First-principles data

DFT-r2SCAN run on Cd₂Hg₃ZnSe₆ in Cm, #8, at 4 GPa finished: volume = 26 Å³/atom
DFT-r2SCAN run on Ga2AsSb in P3m1 finished: volume = 26 Å³/atom